Computed values

interstitial hydrogen near the interface between amorphous HfO2 and the underlying amorphous In3GaZn2O8, 6.2 Å into the amorphous HfO2 from interface 2, bonded to 1 O at charge +1, bonded to 3 Hf at charge -1 by TASK (remark: one site in one model; a metastable level in HSE06; the H stays a proton, with its electrons on the stack's own atoms; a charge may be bound only by the small cell; the same calculation in HSE06 missed its lab check) => transition level above valence band of amorphous In3GaZn2O8 (0/-1) 1.05 eV
interstitial H near the interface of amorphous Al2O3 on amorphous In3GaZn2O8, 0.5 Å into the amorphous In3GaZn2O8 from interface 1, bonded to 1 O at charge +1, bonded to 1 In + 1 Zn at charge -1 by HSE06 hybrid DFT (remark: one site in one model; one charge is only metastable; its depth differs with its charge; this method missed its lab check) => transition level above valence band of amorphous In3GaZn2O8 (+1/0) 5.13 eV, transition level below conduction band of amorphous In3GaZn2O8 (+1/0) -2.86 eV, transition level above valence band of amorphous Al2O3 (+1/0) 4.96 eV, transition level below conduction band of amorphous Al2O3 (+1/0) 0.48 eV, transition level above valence band of amorphous In3GaZn2O8 (+1/-1) 3.29 eV, transition level below conduction band of amorphous In3GaZn2O8 (+1/-1) -1.02 eV